reaction of [Zn(H2O)6]²⁺ with C2H3N3 in water to give [Zn(C2H3N3)(H2O)5]²⁺ and H2O, ligand, in any protonation state: 1,2,4-triazole | r²SCAN-D4/SMD//B3LYP-D4 with no outer waters (remark: the same calculation in ωB97M-V/SMD missed its lab check; the method's mean absolute error on like measurements is 8.8 log units) | log K for binding at 25 °C 1.1
oxygen impurity at the Σ5 (310)[001] symmetric tilt boundary in fcc copper, interstitial segregant, 2.47 atoms/nm² of boundary | LAK + Landauer transport (remark: the same calculation in r2SCAN missed its lab check on pure metals' clean boundaries) | solute-induced increase in specific grain boundary resistance 0.329 fΩ m² | area-specific resistance 0.486 fΩ m² | average reflection probability R 35.7 % | Landauer conductance divided by cross-sectional area 0.7344 ×10¹⁵ S/m²